Relaxed structures from a DFT study of Mg on Si's site at the 90° Shockley partial in Si (Fd-3m)

They can include metastable forms and reference structures, such as a clean host or a free molecule. Learned potentials proposed many of the starting structures, and made any amorphous part.

The defect in the dipole's cell (MgSi575), relaxed in r2SCAN:
576
Lattice="18.8433 -18.9121 -0.0004 21.0148 18.9121 -0.0003 0 0 15.3992" pbc="T T T"
Si 16.459 -12.987 0.048
Si 23.086 -12.989 0.044
Si 18.673 -12.202 0.04
Si 25.258 -12.155 0.035
Si 11.959 -9.809 0.028
Si 9.704 -5.784 0.046
Si 30.738 5.923 0.005
Si 32.953 6.723 0.046
Si 28.491 9.868 0.029
Si 15.17 12.168 0.039
Si 21.756 12.21 0.042
Si 17.348 12.989 0.046
Si 23.971 12.998 0.05
Si 21.018 -16.15 0.105
Si 16.579 -15.348 0.095
Si 7.472 -6.648 0.051
Si 9.695 -3.369 0.067
Si 31.775 -2.87 0.136
Si 5.068 -2.745 0.11
Si 35.394 2.75 0.119
Si 8.648 2.898 0.128
Si 4.348 3.57 0.103
Si 17.255 15.338 0.104
Si 23.873 15.358 0.096
Si 19.427 16.157 0.108
Si 37.958 -0.397 0.199
Si 2.485 0.404 0.198
Mg 30.633 3.348 0.154
Si 4.74 -0.39 0.263
Si 35.704 0.393 0.272
Si 9.089 0.62 0.532
Si 31.338 -0.586 0.559
Si 29.05 -0.603 1.412
Si 11.358 0.629 1.421
Si 15.74 -0.394 1.686
Si 18.001 0.396 1.748
Si 24.658 0.401 1.689
Si 26.369 -5.923 1.841
Si 26.428 -3.585 1.799
Si 13.147 -3.47 1.822
Si 19.893 -3.541 1.824
Si 28.644 -2.889 1.783
Si 15.447 -2.739 1.815
Si 22.126 -2.737 1.813
Si 22.402 -0.388 1.752
Si 18.277 2.745 1.812
Si 24.926 2.753 1.835
Si 11.775 2.911 1.781
Si 20.511 3.55 1.824
Si 27.208 3.464 1.799
Si 13.989 3.597 1.798
Si 14.053 5.935 1.84
Si 15.297 -9.832 1.926
Si 21.948 -9.842 1.915
Si 28.521 -9.797 1.862
Si 17.528 -9.052 1.916
Si 24.144 -9.036 1.905
Si 30.738 -6.788 1.859
Si 17.558 -6.688 1.872
Si 24.163 -6.693 1.862
Si 19.79 -5.9 1.864
Si 13.084 -5.849 1.877
Si 20.629 5.909 1.864
Si 27.344 5.852 1.861
Si 16.259 6.703 1.862
Si 22.862 6.7 1.872
Si 29.597 6.661 1.93
Si 9.687 6.799 1.857
Si 16.282 9.047 1.907
Si 22.899 9.063 1.917
Si 11.905 9.808 1.863
Si 25.13 9.848 1.927
Si 18.48 9.85 1.918
Si 17.714 -16.141 2.032
Si 19.907 -15.347 2.022
Si 13.089 -13.005 1.97
Si 19.79 -12.991 1.971
Si 15.319 -12.206 1.965
Si 21.987 -12.196 1.962
Si 10.812 -9.019 1.954
Si 10.826 -6.616 1.959
Si 32.917 -5.98 1.968
Si 6.317 -5.881 1.983
Si 32.86 -3.649 2.046
Si 6.244 -3.51 2.022
Si 35.008 -2.791 2.045
Si 8.466 -2.647 2.029
Si 5.442 2.77 2.038
Si 7.57 3.663 2.04
Si 7.509 5.994 1.966
Si 29.597 9.055 1.967
Si 18.446 12.204 1.968
Si 25.107 12.219 1.969
Si 20.643 13 1.974
Si 20.539 15.356 2.025
Si 22.736 16.151 2.03
Si 1.416 -0.4 2.118
Si 39.025 0.409 2.12
Si 34.252 3.533 2.052
Si 34.662 -0.457 2.219
Si 5.806 0.423 2.212
Si 32.143 2.544 2.163
Si 8.086 -0.31 2.392
Si 32.403 0.253 2.458
Si 12.372 -0.303 3.416
Si 28.047 0.317 3.411
Si 25.75 -0.394 3.585
Si 14.665 0.407 3.586
Si 29.641 -3.755 3.731
Si 16.547 -3.538 3.746
Si 23.2 -3.528 3.739
Si 18.807 -2.751 3.744
Si 25.422 -2.738 3.716
Si 12.023 -2.643 3.739
Si 19.074 -0.4 3.681
Si 21.327 0.407 3.682
Si 14.993 2.75 3.716
Si 28.389 2.662 3.707
Si 17.214 3.54 3.74
Si 10.774 3.759 3.731
Si 18.642 -9.837 3.846
Si 25.225 -9.825 3.834
Si 27.422 -9.051 3.789
Si 14.168 -9.047 3.846
Si 20.856 -9.046 3.835
Si 14.196 -6.666 3.805
Si 20.885 -6.687 3.793
Si 27.422 -6.733 3.77
Si 29.641 -6.058 3.772
Si 16.45 -5.901 3.792
Si 23.098 -5.885 3.782
Si 21.583 2.759 3.753
Si 23.835 3.547 3.758
Si 17.323 5.896 3.783
Si 23.97 5.909 3.791
Si 10.78 6.064 3.77
Si 12.999 6.741 3.769
Si 19.537 6.698 3.794
Si 26.23 6.671 3.793
Si 13.002 9.06 3.79
Si 19.572 9.057 3.838
Si 26.256 9.055 3.846
Si 15.199 9.835 3.836
Si 21.787 9.85 3.848
Si 16.461 -12.983 3.898
Si 23.085 -12.99 3.894
Si 18.676 -12.197 3.89
Si 25.257 -12.158 3.885
Si 11.929 -9.846 3.877
Si 7.471 -6.642 3.907
Si 9.705 -5.783 3.896
Si 9.695 -3.368 3.918
Si 30.735 3.378 3.892
Si 30.721 5.799 3.862
Si 32.951 6.665 3.894
Si 28.488 9.877 3.886
Si 15.17 12.169 3.889
Si 21.756 12.21 3.893
Si 17.348 12.992 3.902
Si 23.971 12.998 3.9
Si 23.872 15.358 3.947
Si 21.015 -16.15 3.957
Si 16.6 -15.342 3.96
Si 31.774 -2.916 3.993
Si 5.068 -2.745 3.961
Si 2.484 0.404 4.05
Si 35.417 2.761 3.982
Si 8.649 2.899 3.976
Si 4.347 3.57 3.953
Si 17.252 15.34 3.967
Si 19.426 16.158 3.959
Si 4.74 -0.39 4.114
Si 37.958 -0.397 4.052
Si 35.705 0.4 4.123
Si 31.33 -0.65 4.413
Si 9.089 0.62 4.382
Si 29.053 -0.622 5.271
Si 11.357 0.629 5.271
Si 15.738 -0.396 5.536
Si 24.676 0.406 5.535
Si 26.427 -3.587 5.649
Si 28.642 -2.904 5.632
Si 22.412 -0.385 5.598
Si 17.998 0.395 5.599
Si 11.773 2.911 5.63
Si 13.985 3.597 5.647
Si 28.521 -9.797 5.712
Si 30.738 -6.787 5.709
Si 17.558 -6.69 5.722
Si 24.164 -6.692 5.712
Si 13.083 -5.854 5.726
Si 19.791 -5.899 5.713
Si 26.369 -5.925 5.69
Si 13.145 -3.473 5.671
Si 19.898 -3.54 5.672
Si 15.444 -2.741 5.665
Si 22.134 -2.734 5.661
Si 18.272 2.744 5.665
Si 24.97 2.752 5.66
Si 27.278 3.482 5.657
Si 20.504 3.55 5.679
Si 14.052 5.935 5.689
Si 20.629 5.909 5.714
Si 27.34 5.862 5.718
Si 16.257 6.705 5.712
Si 22.864 6.7 5.721
Si 9.688 6.8 5.707
Si 11.905 9.809 5.713
Si 13.092 -13.014 5.828
Si 19.79 -12.99 5.822
Si 15.32 -12.208 5.816
Si 21.988 -12.196 5.813
Si 15.294 -9.837 5.776
Si 21.949 -9.841 5.765
Si 17.526 -9.053 5.765
Si 10.814 -9.025 5.804
Si 24.144 -9.036 5.755
Si 10.825 -6.62 5.808
Si 32.92 -5.989 5.824
Si 6.316 -5.878 5.835
Si 7.51 5.994 5.816
Si 29.6 6.623 5.79
Si 16.281 9.049 5.756
Si 29.609 9.033 5.8
Si 22.898 9.063 5.767
Si 25.131 9.846 5.776
Si 18.478 9.851 5.769
Si 18.444 12.203 5.82
Si 25.108 12.218 5.818
Si 20.641 13.002 5.824
Si 17.719 -16.141 5.892
Si 19.911 -15.345 5.878
Si 32.861 -3.66 5.907
Si 6.244 -3.507 5.874
Si 34.987 -2.761 5.893
Si 8.465 -2.646 5.879
Si 31.963 2.657 5.89
Si 5.446 2.771 5.886
Si 34.186 3.525 5.868
Si 7.573 3.664 5.889
Si 20.537 15.358 5.877
Si 22.734 16.152 5.881
Si 1.415 -0.4 5.969
Si 39.023 0.41 5.974
Si 34.623 -0.413 6.064
Si 5.808 0.425 6.062
Si 8.086 -0.309 6.242
Si 32.341 0.323 6.253
Si 12.369 -0.304 7.265
Si 28.049 0.314 7.269
Si 25.751 -0.394 7.438
Si 14.661 0.406 7.435
Si 19.079 -0.399 7.528
Si 21.335 0.409 7.528
Si 27.425 -9.047 7.639
Si 20.884 -6.688 7.642
Si 27.426 -6.727 7.619
Si 29.646 -6.05 7.622
Si 16.45 -5.901 7.641
Si 23.099 -5.885 7.632
Si 29.649 -3.745 7.585
Si 16.549 -3.538 7.595
Si 23.201 -3.528 7.59
Si 18.81 -2.75 7.592
Si 25.423 -2.738 7.567
Si 12.022 -2.646 7.587
Si 14.986 2.749 7.564
Si 28.393 2.659 7.587
Si 21.604 2.76 7.592
Si 17.204 3.541 7.588
Si 23.87 3.547 7.593
Si 10.774 3.76 7.582
Si 17.321 5.897 7.632
Si 23.972 5.91 7.641
Si 10.78 6.064 7.62
Si 12.999 6.741 7.619
Si 19.536 6.699 7.643
Si 13.003 9.06 7.64
Si 16.458 -12.986 7.748
Si 23.088 -12.988 7.743
Si 18.674 -12.2 7.74
Si 25.26 -12.155 7.735
Si 11.928 -9.848 7.73
Si 18.639 -9.839 7.695
Si 25.228 -9.821 7.684
Si 14.168 -9.048 7.697
Si 20.854 -9.046 7.685
Si 7.474 -6.654 7.749
Si 14.196 -6.666 7.655
Si 9.704 -5.787 7.744
Si 30.716 5.802 7.741
Si 26.229 6.674 7.653
Si 32.95 6.664 7.749
Si 19.571 9.057 7.688
Si 26.256 9.056 7.697
Si 15.2 9.833 7.689
Si 21.785 9.852 7.696
Si 28.496 9.856 7.727
Si 15.171 12.166 7.744
Si 21.755 12.212 7.742
Si 17.343 13.002 7.749
Si 23.97 12.999 7.749
Si 21.027 -16.149 7.805
Si 16.56 -15.346 7.798
Si 9.694 -3.371 7.766
Si 31.775 -2.884 7.837
Si 5.066 -2.74 7.809
Si 35.36 2.759 7.816
Si 8.649 2.899 7.827
Si 30.722 3.387 7.783
Si 4.356 3.572 7.802
Si 17.241 15.355 7.81
Si 23.872 15.359 7.796
Si 19.419 16.162 7.809
Si 37.945 -0.393 7.901
Si 2.485 0.406 7.9
Si 4.74 -0.387 7.963
Si 35.684 0.403 7.972
Si 31.335 -0.604 8.246
Si 9.089 0.621 8.232
Si 29.06 -0.615 9.129
Si 11.358 0.63 9.121
Si 15.738 -0.396 9.383
Si 22.41 -0.385 9.447
Si 17.998 0.395 9.444
Si 24.674 0.406 9.388
Si 26.371 -5.922 9.539
Si 26.43 -3.583 9.501
Si 13.146 -3.472 9.519
Si 19.898 -3.54 9.521
Si 28.646 -2.898 9.485
Si 15.445 -2.741 9.513
Si 22.133 -2.734 9.51
Si 18.271 2.745 9.504
Si 24.966 2.752 9.516
Si 11.773 2.911 9.482
Si 27.273 3.482 9.527
Si 13.986 3.597 9.499
Si 20.502 3.55 9.511
Si 14.052 5.936 9.54
Si 15.294 -9.836 9.628
Si 21.95 -9.84 9.614
Si 28.522 -9.796 9.562
Si 17.526 -9.053 9.615
Si 24.145 -9.034 9.603
Si 30.739 -6.786 9.559
Si 17.558 -6.689 9.571
Si 24.165 -6.691 9.562
Si 13.083 -5.853 9.575
Si 19.791 -5.899 9.562
Si 20.629 5.909 9.56
Si 27.337 5.864 9.579
Si 16.258 6.703 9.563
Si 22.862 6.702 9.569
Si 9.688 6.8 9.557
Si 16.282 9.047 9.608
Si 22.897 9.065 9.613
Si 11.906 9.81 9.563
Si 25.129 9.848 9.625
Si 18.478 9.853 9.617
Si 17.719 -16.141 9.718
Si 19.91 -15.345 9.716
Si 13.092 -13.011 9.684
Si 19.793 -12.989 9.67
Si 15.321 -12.207 9.668
Si 21.989 -12.194 9.661
Si 10.813 -9.023 9.657
Si 10.826 -6.618 9.658
Si 32.917 -5.979 9.671
Si 6.315 -5.874 9.673
Si 6.243 -3.505 9.717
Si 34.985 -2.757 9.747
Si 8.466 -2.645 9.727
Si 5.446 2.771 9.739
Si 34.184 3.529 9.736
Si 7.573 3.664 9.741
Si 7.51 5.995 9.666
Si 29.596 6.631 9.66
Si 29.607 9.039 9.656
Si 18.443 12.207 9.666
Si 25.107 12.22 9.666
Si 20.64 13.002 9.673
Si 20.536 15.358 9.724
Si 22.733 16.152 9.728
Si 32.853 -3.646 9.752
Si 1.413 -0.4 9.816
Si 39.021 0.411 9.818
Si 31.961 2.661 9.765
Si 34.618 -0.408 9.923
Si 5.808 0.424 9.912
Si 8.087 -0.309 10.091
Si 32.333 0.322 10.116
Si 12.372 -0.302 11.115
Si 28.043 0.315 11.125
Si 25.745 -0.395 11.291
Si 14.665 0.407 11.284
Si 29.646 -3.748 11.437
Si 16.547 -3.537 11.444
Si 23.199 -3.528 11.44
Si 18.807 -2.751 11.44
Si 25.421 -2.739 11.417
Si 12.024 -2.642 11.436
Si 19.073 -0.4 11.375
Si 21.325 0.407 11.374
Si 14.994 2.75 11.414
Si 21.578 2.76 11.43
Si 17.215 3.539 11.437
Si 23.827 3.55 11.426
Si 10.774 3.76 11.433
Si 18.643 -9.836 11.544
Si 25.227 -9.823 11.533
Si 14.169 -9.045 11.548
Si 20.857 -9.044 11.533
Si 27.424 -9.048 11.488
Si 14.197 -6.664 11.505
Si 20.885 -6.686 11.491
Si 27.425 -6.728 11.469
Si 29.646 -6.053 11.472
Si 16.45 -5.9 11.491
Si 23.099 -5.884 11.481
Si 28.375 2.657 11.463
Si 17.323 5.896 11.482
Si 23.966 5.912 11.488
Si 10.78 6.065 11.471
Si 12.999 6.741 11.47
Si 19.538 6.698 11.491
Si 26.224 6.677 11.51
Si 13.002 9.062 11.491
Si 19.573 9.056 11.535
Si 26.254 9.061 11.545
Si 15.199 9.836 11.537
Si 21.787 9.85 11.545
Si 16.596 -15.34 11.635
Si 16.467 -12.981 11.597
Si 23.086 -12.989 11.593
Si 18.679 -12.195 11.588
Si 25.258 -12.156 11.584
Si 11.929 -9.842 11.582
Si 7.469 -6.633 11.59
Si 9.705 -5.78 11.593
Si 9.695 -3.366 11.615
Si 35.416 2.762 11.645
Si 30.713 5.819 11.612
Si 32.95 6.67 11.604
Si 28.484 9.89 11.565
Si 15.169 12.171 11.59
Si 21.756 12.211 11.591
Si 17.344 12.999 11.597
Si 23.971 12.999 11.598
Si 23.873 15.359 11.644
Si 21.016 -16.15 11.653
Si 31.771 -2.883 11.69
Si 5.068 -2.745 11.658
Si 37.952 -0.395 11.749
Si 2.485 0.405 11.747
Si 8.649 2.899 11.678
Si 30.71 3.401 11.664
Si 4.347 3.57 11.652
Si 17.246 15.351 11.656
Si 19.422 16.16 11.657
Si 4.74 -0.39 11.812
Si 35.699 0.404 11.821
Si 31.321 -0.604 12.105
Si 9.09 0.621 12.082
Si 29.037 -0.62 12.991
Si 11.359 0.629 12.97
Si 15.741 -0.393 13.234
Si 24.656 0.404 13.235
Si 28.639 -2.904 13.334
Si 22.4 -0.386 13.293
Si 18.002 0.396 13.296
Si 24.915 2.758 13.336
Si 11.775 2.911 13.331
Si 13.989 3.596 13.348
Si 28.521 -9.796 13.412
Si 30.738 -6.786 13.411
Si 17.559 -6.687 13.421
Si 24.162 -6.695 13.411
Si 19.79 -5.899 13.411
Si 26.368 -5.927 13.389
Si 13.085 -5.847 13.425
Si 26.423 -3.591 13.352
Si 13.148 -3.468 13.369
Si 19.894 -3.54 13.369
Si 15.447 -2.738 13.363
Si 22.127 -2.736 13.359
Si 18.278 2.745 13.359
Si 27.189 3.475 13.366
Si 20.511 3.55 13.369
Si 14.053 5.935 13.389
Si 20.628 5.909 13.412
Si 27.338 5.861 13.429
Si 16.259 6.703 13.412
Si 22.861 6.7 13.42
Si 9.687 6.8 13.407
Si 11.905 9.81 13.414
Si 13.097 -12.996 13.537
Si 19.79 -12.991 13.52
Si 15.325 -12.202 13.515
Si 21.987 -12.196 13.511
Si 15.299 -9.829 13.477
Si 21.948 -9.843 13.464
Si 17.53 -9.05 13.463
Si 10.812 -9.014 13.506
Si 24.143 -9.037 13.453
Si 10.827 -6.612 13.506
Si 32.917 -5.979 13.521
Si 6.317 -5.88 13.529
Si 32.119 2.601 13.473
Si 7.509 5.994 13.516
Si 29.584 6.695 13.508
Si 16.282 9.048 13.456
Si 22.899 9.064 13.465
Si 29.593 9.076 13.481
Si 18.48 9.849 13.465
Si 25.13 9.849 13.476
Si 18.446 12.203 13.513
Si 25.107 12.22 13.517
Si 20.642 13.001 13.522
Si 17.715 -16.142 13.577
Si 19.907 -15.346 13.571
Si 32.856 -3.647 13.601
Si 6.244 -3.51 13.57
Si 34.994 -2.773 13.596
Si 8.466 -2.646 13.577
Si 5.443 2.77 13.587
Si 34.248 3.538 13.559
Si 7.57 3.663 13.59
Si 20.539 15.357 13.573
Si 22.735 16.151 13.578
Si 1.416 -0.4 13.665
Si 39.025 0.409 13.666
Si 34.638 -0.427 13.768
Si 5.807 0.423 13.761
Si 8.086 -0.31 13.941
Si 32.373 0.308 13.958
Si 12.372 -0.303 14.965
Si 27.949 0.27 14.97
Si 25.696 -0.449 15.137
Si 14.665 0.406 15.135
Si 19.079 -0.396 15.228
Si 21.332 0.41 15.229
Si 27.424 -9.046 15.339
Si 20.875 -6.697 15.342
Si 27.426 -6.726 15.319
Si 29.646 -6.047 15.323
Si 16.46 -5.888 15.341
Si 23.086 -5.901 15.331
Si 29.651 -3.741 15.287
Si 23.175 -3.551 15.29
Si 16.554 -3.529 15.295
Si 25.387 -2.774 15.267
Si 18.812 -2.745 15.292
Si 12.023 -2.644 15.287
Si 28.215 2.575 15.253
Si 14.994 2.75 15.264
Si 21.596 2.762 15.293
Si 17.214 3.539 15.288
Si 23.852 3.548 15.294
Si 10.774 3.759 15.281
Si 17.323 5.896 15.332
Si 23.967 5.911 15.341
Si 10.78 6.064 15.32
Si 12.999 6.74 15.319
Si 19.538 6.698 15.342
Si 13.003 9.06 15.34
Si 18.637 -9.842 15.395
Si 25.227 -9.821 15.384
Si 20.85 -9.053 15.384
Si 14.186 -9.016 15.396
Si 14.21 -6.644 15.355
Si 26.221 6.678 15.352
Si 19.573 9.057 15.386
Si 26.255 9.059 15.396
Si 15.2 9.834 15.386
Si 21.787 9.849 15.396
